Compound, Space group, Functional, Remark, Result
monoclinic calcium aluminum oxide Ca11Al14O32, "C2, monoclinic", r²SCAN, signs depend on the cell's orientation, second-order non-linear optical coefficient d22 0.38 pm/V; second-order non-linear optical coefficient d16 -0.22 pm/V; second-order non-linear optical coefficient d23 -0.14 pm/V; second-order non-linear optical coefficient d14 -0.12 pm/V
Al4CON2, I-42m, r²SCAN, signs depend on the cell's orientation, second-order non-linear optical coefficient d14 -0.48 pm/V
orthorhombic Mg2(PO4)Cl, "Pna2_1, orthorhombic", r²SCAN, signs depend on the cell's orientation, second-order non-linear optical coefficient d33 -0.01 pm/V
zinc-blende BePo, F-43m, r²SCAN, signs depend on the cell's orientation, second-order non-linear optical coefficient d14 5.09 pm/V
monoclinic yttrium aluminum nitride YAl7N8, "Cm, monoclinic", r²SCAN, signs depend on the cell's orientation, second-order non-linear optical coefficient d11 0.08 pm/V
tetragonal indium gallium nitride InGaN2, "I-42d, tetragonal", r²SCAN, signs depend on the cell's orientation, second-order non-linear optical coefficient d14 -0.86 pm/V
tetragonal lanthanum bismuth vanadium oxide LaBiV2O8, "I-4m2, tetragonal", r²SCAN, signs depend on the cell's orientation, second-order non-linear optical coefficient d31 -0.14 pm/V
rhombohedral scandium indium aluminum oxide ScIn2AlO6, "R3, rhombohedral", r²SCAN, signs depend on the cell's orientation, second-order non-linear optical coefficient d33 -0.09 pm/V
Cu2AlBSe4, I-4, r²SCAN, signs depend on the cell's orientation, second-order non-linear optical coefficient d14 -3.16 pm/V
hexagonal lanthanum zinc aluminum sulfide La3ZnAlS7, "P6_3, hexagonal", r²SCAN, signs depend on the cell's orientation, second-order non-linear optical coefficient d33 1.35 pm/V
ullmannite-type IrSbSe, P213, r²SCAN, signs depend on the cell's orientation, second-order non-linear optical coefficient d14 -2.23 pm/V
orthorhombic gallium aluminum nitride GaAlN2, "Pmc2_1, orthorhombic", r²SCAN, signs depend on the cell's orientation, second-order non-linear optical coefficient d33 0.15 pm/V
SiNF, Pmn21, r²SCAN, signs depend on the cell's orientation, second-order non-linear optical coefficient d31 -0.89 pm/V; second-order non-linear optical coefficient d33 0.62 pm/V; second-order non-linear optical coefficient d32 0.21 pm/V
orthorhombic RhAsS, "Pca2_1, orthorhombic", r²SCAN, signs depend on the cell's orientation, second-order non-linear optical coefficient d33 -1.95 pm/V
monoclinic gallium aluminum nitride GaAl3N4, "Cm, monoclinic", r²SCAN, signs depend on the cell's orientation, second-order non-linear optical coefficient d11 -1.45 pm/V; second-order non-linear optical coefficient d32 -0.80 pm/V; second-order non-linear optical coefficient d13 -0.78 pm/V; second-order non-linear optical coefficient d33 -0.24 pm/V; second-order non-linear optical coefficient d31 -0.20 pm/V; second-order non-linear optical coefficient d12 -0.11 pm/V
orthorhombic CuAlSeS, "I2_12_12_1, orthorhombic", r²SCAN, signs depend on the cell's orientation, second-order non-linear optical coefficient d14 2.40 pm/V
magnesiotaaffeite-2N'2S (Mg3BeAl8O16), -, r²SCAN, signs depend on the cell's orientation, second-order non-linear optical coefficient d33 0.08 pm/V; second-order non-linear optical coefficient d31 -0.01 pm/V
ScAl7N8, Cm, r²SCAN, signs depend on the cell's orientation, second-order non-linear optical coefficient d11 -0.45 pm/V
CaSi6N8, Imm2, r²SCAN, signs depend on the cell's orientation, second-order non-linear optical coefficient d31 0.20 pm/V
tetragonal CuAl3P2Se2, "P-4m2, tetragonal", r²SCAN, signs depend on the cell's orientation, second-order non-linear optical coefficient d31 3.98 pm/V
tetragonal copper(I) tetrabromoaluminate, "P-42c, tetragonal", r²SCAN, signs depend on the cell's orientation, second-order non-linear optical coefficient d14 -0.21 pm/V
Ca4Al6O13, I-43m, r²SCAN, signs depend on the cell's orientation, second-order non-linear optical coefficient d14 -0.21 pm/V